InGa2Te3, sheet
functional: r2SCAN
remark: doubtful: the cell and its end members may not have kept one structure
mixing enthalpy ΔH_mix with respect to GaTe and InTe in the same 2D structure: 8.666 meV atom⁻¹